crystal, space group, case, method, remark, result, measured
MnO2, #102, at p = 8 GPa, GGA-PBE, -, magnetization M 0.00 μ_B/atom, -
PbI2, #136, -, LDA, -, computed Eg^dir 2.053 eV, "PbI2 (hexagonal, P-3m1): band gap 2.3 eV (300 K, direct)"
VWN2, #25, -, GGA-PBE, -, heat of formation -0.67 eV atom⁻¹, -
GaBC, #187, -, GGA-PBE, -, "near-Fermi-level density of states (DOS, window half-width ≈ 0.2 eV) 0.270 states/eV per atom; average Fermi velocity 7.370 10⁵ m/s", -
YInN2, P4/nmm, +1.5% biaxial strain in the (001) plane, MACE-MPA-0+D3(BJ) (machine-learned potential), -, average volume per atom 14.0 Å3/atom, -
InGa2AlO6, Cm, -, GGA-PBEsol, -, cell length a 12.42 Å; unit-cell edge length b 3.095 Å; c-axis lattice parameter 5.919 Å; ρ 5.658 g/cm³; mean distance to the closest neighbouring atom 1.880 Å; β angle of the conventional unit cell 103.3 °, -
HfWN2, #123, -, rSCAN, -, "near-Fermi-level density of states (DOS, window half-width ≈ 0.2 eV) 0.536 states/eV per atom; average Fermi velocity 6.166 10⁵ m/s", -
InGaZnO4, #160, "(0001) biaxial strain, ε = -2%", HSEsol, -, computed Eg^dir 2.904 eV, unstrained InGaZnO4 (R-3m): band gap 3.5 eV (single crystal)
GaTe, -, "2D form, in-plane εxx = εyy = -1.2%", GGA-PBEsol, -, "strain-induced change in total energy 2.717 meV/atom; average in-plane stress σ2D (+ tensile, − compressive) -0.958 N/m", -
HfSnO4, P-4m2, -, LDA+U, -, computed bandgap 1.97 eV, -
vacancy-ordered double perovskite Rb2SnBr6, #225, -2.25% biaxial (001) strain at constant perpendicular cell length, r²SCAN, doubtful, directionally averaged hole effective mass (harmonic mean) 1.052 m_e, -
ZrO2, #137, "(100) biaxial strain, ε = -3%", GGA-PBE, -, c-axis lattice parameter 5.122 Å; ρ 6.127 g/cm³; mean distance to the closest neighbouring atom 2.080 Å; shortest O–neighbor distance in the first coordination shell 2.063 Å; maximum first-shell O–neighbour separation r_max 2.115 Å; ε⊥ (normal to the (100) plane) 2.428 %, "unstrained ZrO2 (tetragonal, P42/nmc): a = 3.596, c = 5.189 Å, density 6.1 g/cm³"